First-principles data

* interstitial B solute at the symmetric tilt grain boundary of C11b WSi₂ with boundary plane (114) and tilt axis [11̄0], one solute per 0.82 nm² of boundary area: GGA-PBEsol (remark: not checked against measurements) segregation energy at the most stable site, relative to an interstitial site in bulk WSi₂ (negative = favourable) -2.17 eV